DFT results

Compound, Symmetry, Theory, Result
rhombohedral CmCoH6, R-3m, r2SCAN meta-GGA, energy above the convex hull 0.0 meV per atom; E_coh 3.19 eV per atom; crystal density 8.38 g/cc; net magnetic moment 7 μB per formula unit; DFT+SOC formation energy -0.369 eV per atom
Eu3ZnNb2O9, P-3m1, r2SCAN meta-GGA, zinc electric field gradient (Vzz) -0.48 ×10²¹ V/m²; Zn-site field-gradient asymmetry parameter 0.00; magnitude of e²qQ/h at the Zn site 1.41 MHz; position of the highest-frequency peak in the zinc NQR spectrum 0.423 MHz; niobium electric field gradient (Vzz) 0.66 ×10²¹ V/m²; Nb-site field-gradient asymmetry parameter 0.00
orthorhombic BaEuMgSb2, Cmc21, r²SCAN+rVV10, average Bader volume per Ba atom 31.4 Å^3; average Bader volume per Eu atom 22.3 Å^3; average Bader volume per Mg atom 8.1 Å^3; average Bader volume per Sb atom 54.2 Å^3
Sr2RhPuO6, P21/c, r2SCAN meta-GGA, rhodium site moment -0.06 μ_B; plutonium site moment 2.84 μ_B
ScNi4Sn, F-43m, r2SCAN meta-GGA, volume-normalised absorption cross-section of a small spherical particle in water over 400–700 nm 13 μm²/μm³; volume-normalised absorption cross-section of a small spherical particle in water over 700–1350 nm 5.9 μm²/μm³
tetragonal ScNi2Si3, I4/mmm, r2SCAN meta-GGA, Sc 3d partial density of states at the Fermi level per eV per Sc atom 0.59; Ni 3d partial density of states at the Fermi level per eV per Ni atom 0.36; Si 3p partial density of states at the Fermi level per eV per Si atom 0.22
tetragonal BaRuAsF, P4/nmm, r2SCAN meta-GGA, formation energy per atom -2.09 eV per atom
orthorhombic Ra2LaCu2CoO7, Pmmm, r²SCAN+U, formation energy per atom -2.07 eV per atom
trigonal RhPd, P3m1, r2SCAN meta-GGA, formation energy per atom 0.06 eV per atom
Zr2ON2, P1, HSE06 hybrid DFT, theoretical VBM–CBM gap 2.78 eV
C18H6Mg3O12, R-3, r²SCAN+rVV10, Bader partial charge averaged over Mg sites 1.79 e; Bader partial charge averaged over H sites 0.11 e; Bader partial charge averaged over C sites 0.57 e; Bader partial charge averaged over O sites -1.36 e
Rb2TaPo3O12, R-3m, r2SCAN meta-GGA, plasma energy 1.61 eV; r.m.s. Fermi speed 3.15 ×10⁵ m/s; electrical resistivity times electron MFP 61.8 ×10⁻¹⁶ Ω m²; lowest free-carrier plasma energy 1.54 eV; ħω_p (max) 1.75 eV; ρλ product along the best axis 46.6 ×10⁻¹⁶ Ω m²